Computed values

When monoclinic Hf7TeO16 [P21, monoclinic] is calculated with r2SCAN, the ρ is 9.50 g/cm³ and the crystal binding energy relative to isolated atoms is 7.29 eV/atom.

We ran LDA on a neutral O vacancy (VO) in rhombohedral Si5O25As6 [R-3, rhombohedral] and found that its ΔM_tot per vacancy is 0.00 μ_B.

We ran r2SCAN on cubic PdHf [Pm-3m, cubic] and found that its net spin moment is 0.00 μ_B/atom.

When hexagonal CuSr2SiI [P63/mmc, hexagonal] is calculated with r2SCAN+rVV10, the ΔEf is -0.97 eV/atom.

We ran r2SCAN on an orthorhombic InScF4(010) slab [Cmcm, orthorhombic] and found that its valence band maximum below the vacuum level is 5.24 eV.

We ran r2SCAN on a monoclinic Rh5Si4(301) slab [P21/m, monoclinic] and found that its WF is 4.80 eV.

When the (331) surface of Mn2Pd6B [Fm-3m] is calculated with r2SCAN, the WF is 4.40 eV.

We ran r2SCAN+rVV10 on tetragonal RbGe4BSe10 [I-4, tetragonal] and found that its cell volume per atom is 34.2 A^3/atom.

We ran HSE06 on BiAl2O3F3 [P31m] and found that its theoretical minimum direct band gap is 6.38 eV.

When tetragonal AlNb8Sb5 [I422, tetragonal] is calculated with r2SCAN, the ΔEf is -0.29 eV/atom.

When a tetragonal Sn2Ga3Ni4(001) slab [I4/mmm, tetragonal] (treated as non-magnetic) is calculated with PBEsol, the surface energy is 0.18 J/m².

When TaNiGa [Pnma] is calculated with HSE06, the theoretical band gap is 0.00 eV.